Ga4 S7 Sn1 in Pc, monoclinic was studied in BLYP, where its formation energy from the elements equals -0.67 eV/atom.
Within SCAN, Ba4 Cl2 Ge3 S9 in P6₃, hexagonal is found to have a formation energy from the elements of -1.61 eV/atom.
wolframite NiWO₄ was studied in r2SCAN, where its formation energy from the elements equals -2.00 eV/atom. Experiment gives it a formation enthalpy of -270.9 kcal/mol, or -1.958 eV/atom (298 K).
B6 Yb1 in Pm-3m, cubic was studied in optB88-vdW, where its formation energy from the elements equals -0.43 eV/atom.